Q: What does optB88-vdW//rev-vdW-DF2 give for (CH3)2NNH2 adsorbed on Ru(0001) precovered with 5.9 Cl per nm² (1.02 nm² cell) (remark: the same calculation in rev-vdW-DF2 missed its lab check on clean surfaces)?
A: The adsorption energy (negative values indicate binding) is -1.56 eV and the ΔE_ads relative to the clean surface (positive = weaker adsorption) is 0.25 eV.

Task: estimate the HSE06-D3//r²SCAN+rVV10 result for pyridine adsorbed on GaN(0001), with H on three in four of the top Ga atoms (coverage 0.95 per nm², intact) (remark: not checked against measurements; the slab has an unscreened polarization field; at best metastable, as a reacted form is lower in r2SCAN+rVV10; a bond of the surface opens).
Answer: E_ads (negative for stable adsorption) -1.76 eV

Task: estimate the RPBE//rev-vdW-DF2 result for Cl adatom on the Ni-terminated (100) facet of δ-Ni2Si, with lattice parameters b < a < c and 11.5 H atoms per nm² preadsorbed (1.05 nm² cell) (remark: the same calculation in rev-vdW-DF2 missed its lab check on clean surfaces; the layer rearranges into a higher form than its reference, and a lower one may exist).
Answer: adsorption energy (negative values indicate binding) -2.48 eV and ΔE_ads relative to the clean surface (positive = weaker adsorption) 0.60 eV

Task: estimate the r²SCAN+rVV10//rev-vdW-DF2 result for the Al(CH3CH(CH2)CH3)2Cl surface species on the (Al,Ru)-terminated RuAl(110) facet (remark: the same calculation in rev-vdW-DF2 missed its lab check; the slab's lower magnetic state isn't used).
Answer: adsorption energy (negative values indicate binding) -2.96 eV and formation energy (reference phases: Al(s), CH4(g), HCl(g), H2(g)) 1.66 eV

Task: estimate the rev-vdW-DF2//r²SCAN+rVV10 result for SiMe2(NMe2)2 adsorbed on aminated monoclinic HfO2(001), with 3.8 bridging NH2 and 3.8 bridging OH per nm² (coverage 0.95 per nm², intact) (remark: not checked against measurements; the surface is metastable, as it has a lower form).
Answer: E_ads (negative for stable adsorption) -0.65 eV

Q: What does HSE06-D3//r²SCAN+rVV10 give for NH2 adsorbed on the clean anatase TiO2(001) surface (coverage 0.78 per nm², intact) (remark: not checked against measurements; the real surface's reconstruction is left out; the surface is metastable, as it has a lower form; a bond of the surface opens)?
A: The E_ads (negative for stable adsorption) is -1.69 eV.

Q: What does r²SCAN+rVV10//rev-vdW-DF2 give for MoH2(EtCp)2 adsorbed on Mo(110) precovered with 9.1 H per nm² (1.75 nm² cell) (remark: the same calculation in rev-vdW-DF2 missed its lab check on clean surfaces; an adsorbate's ring lies on the surface, and has nearly left its metal)?
A: The adsorption energy (negative values indicate binding) is -4.86 eV.

Task: estimate the HSE06-D3//r²SCAN+rVV10 result for CF2 on clean α-Al2O3(1-102) (coverage 0.82 per nm², intact) (remark: not checked against measurements; at best metastable, as a reacted form is lower in r2SCAN+rVV10; a bond of the surface opens).
Answer: E_ads (negative for stable adsorption) -1.45 eV

Task: estimate the r²SCAN+rVV10//rev-vdW-DF2 result for Al(N(CH3)2)3 adsorbed on Al-terminated θ-CuAl2(001) precovered with 3.8 N(CH3)2 per nm² (1.83 nm² cell) (remark: the same calculation in rev-vdW-DF2 missed its lab check on clean surfaces; the surface itself rearranges; the layer rearranges into a higher form than its reference, and a lower one may exist).
Answer: adsorption energy (negative values indicate binding) -0.74 eV and ΔE_ads relative to the clean surface (positive = weaker adsorption) 2.18 eV

Q: What does optB88-vdW//rev-vdW-DF2 give for NO adsorbed on Rh(111) precovered with 1.9 (EtCp) per nm² (1.57 nm² cell) (remark: the same calculation in rev-vdW-DF2 missed its lab check on clean surfaces)?
A: The adsorption energy (negative values indicate binding) is -2.76 eV.

Q: What does RPBE-D3//r²SCAN+rVV10 give for MoF6 on the clean wurtzite ZnO(10-10) surface (coverage 0.75 per nm², intact) (remark: not checked against measurements; at best metastable, as a reacted form is lower in r2SCAN+rVV10; a bond of the surface opens)?
A: The E_ads (negative for stable adsorption) is -1.79 eV.

Q: What does ωB97M-V//r²SCAN+rVV10 give for BF3 on the unpassivated (111) face of bixbyite-phase In2O3 (coverage 0.56 per nm², intact) (remark: not checked against measurements)?
A: The E_ads (negative for stable adsorption) is -2.14 eV.